DFT results

- Cu (Fm-3m), Al solute atom at the (111) surface, stepped (557) surface, unreconstructed, close-packed {100}-faceted steps, 12.4 Å terraces, atomic Al adsorbed at hcp terrace sites 7.6 Å apart parallel to the step: DFT-PBEsol vertical distance above the unrelaxed terrace plane 1.82 angstrom, nearest Al–Cu separation 2.40 angstrom
- a-In–Ga–Zn–O with cation ratio In:Ga:Zn = 2:1:2, O atom (of a hydroxyl; neighbours Zn at 2.11 Å (which has 4 O), In at 2.28 Å (5 O), In at 2.48 Å (5 O); H at 0.982 Å; 0.98 Å from the defect) at interstitial H (charge +1; as a hydroxyl; nearest metals In at 2.5 Å, Zn at 2.7 Å, In at 2.8 Å, Ga at 2.9 Å and In at 3.1 Å), broadened by 1 eV, energy scale aligned to the experimental peak of ZnO: LAK with a full core hole on r2SCAN geometries (remark: such values missed their lab check; a learned potential made the glass) X-ray absorption onset E_onset at the O K edge (0.25 Mb criterion) 532.65 eV, spectral centroid Ec of the oxygen K-edge absorption in the range 528 to 548 eV 539.16 eV, 1st peak energy in O K-XANES (of 5 peaks) 534.1 eV, hν at the 2nd of 5 O K-edge absorption maxima 537.2 eV, energy position of peak 3 of 5 in the O K-edge absorption spectrum 539.7 eV, O K-edge XAS peak position (4th of 5 peaks) 544.4 eV